compound  system  theory  remark  Ru 3d5/2 binding energy (referenced to the Fermi level, calibrated to one measured line) [eV]  ΔEB(Ru 3d5/2) relative to the substrate line [eV]  Ru 3d5/2 BE shift from the substrate line (initial-state part only) [eV]  final-state contribution to the Ru 3d5/2 core-level shift relative to the substrate peak [eV]
pristine ruthenium (0001) substrate  surface Ru atom (bonded to 9 Ru, and to N of the adsorbate; 0.1 Å above the adsorbate-free surface's top heavy atom; one of 4 alike) beside intact adsorbed Mo(NtBu)2(NMe2)2, coverage 0.63 per nm²  r2SCAN ΔSCF on r2SCAN+rVV10 geometries  its lab check passed, but had no case like this; partly dissociated, with a bond stretched by over 18%  279.74  -0.25  -0.16  -0.09